With DFT-r2SCAN, we obtain for Hf2RuRh (Fm-3m, #225) (in the Ti2RuRh lattice) an average nearest-neighbor distance of 2.666 Å and a Hf-site bond length averaged over the 8 nearest neighbours of 2.666 Å.
With DFT-r2SCAN, we obtain for CdAgCl3 (P-31m) (on the lattice of MgAgCl3) an average nearest-neighbor distance of 2.491 Å and a Cd-site bond length averaged over the 6 nearest neighbours of 2.606 Å.
Calculations on NaZr2PTe2 (R-3m, #166) (in the NaZr2AsTe2 lattice) with DFT-r2SCAN yield an average nearest-neighbor distance of 2.866 Å and a P-site bond length averaged over the 6 nearest neighbours of 2.670 Å.
With DFT-r2SCAN, we obtain for V2Pt3Zn (P4/mmm, #123) (uniaxial strain ∥ [001]: +1.5%, transverse dimensions constant) an average nearest-neighbor distance of 2.693 Å, a shortest Pt–X distance (X in the first shell) of 2.676 Å and a longest center-to-vertex distance in the Pt coordination polyhedron of 2.745 Å.
Calculations on Y4SbP2Se (P2/m, #10) (in the Y4AsP2Se lattice) with DFT-r2SCAN yield an average nearest-neighbor distance of 2.821 Å and a Sb-site bond length averaged over the 6 nearest neighbours of 2.961 Å.
Calculations on MoSiB4 (P6/mmm, #191) (in the MoAlB4 lattice) with DFT-r2SCAN yield an average nearest-neighbor distance of 1.944 Å and a Si-site bond length averaged over the 12 nearest neighbours of 2.388 Å.
Calculations on CrSbF6 (R-3) (on the lattice of MoSbF6) with DFT-r2SCAN yield an average nearest-neighbor distance of 1.960 Å and a Cr-site bond length averaged over the 6 nearest neighbours of 1.925 Å.
With DFT-r2SCAN, we obtain for ordered SnS0.75Te0.25 (C2/m, #12) (in the Pb4S3Te lattice) an average nearest-neighbor distance of 2.881 Å and a Sn-site bond length averaged over the 6 nearest neighbours of 3.062 Å.
With DFT-r2SCAN, we obtain for MgAu3In2 (P-3m1, #164) (in the MgRh3In2 lattice) an average nearest-neighbor distance of 2.701 Å and an Au-site bond length averaged over the 8 nearest neighbours of 2.742 Å.
With DFT-r2SCAN, we obtain for ordered Mg0.5Cd0.5S (R3m, #160) ((0001) biaxial strain, ε_∥ = +1.5%, ε_⊥ = 0) an average nearest-neighbor distance of 2.494 Å, a shortest Mg–X distance (X in the first shell) of 2.460 Å and a longest center-to-vertex distance in the Mg coordination polyhedron of 2.499 Å.
With DFT-r2SCAN, we obtain for HfZr2Ni (P4/mmm, #123) (in the HfZr2Pd lattice) an average nearest-neighbor distance of 2.919 Å and a Ni-site bond length averaged over the 8 nearest neighbours of 2.833 Å.
With DFT-r2SCAN, we obtain for Pb3GeS4 (Amm2) (on the lattice of Pb3SnS4) an average nearest-neighbor distance of 2.597 Å and an average distance from the Ge site to its first coordination shell of 2.326 Å.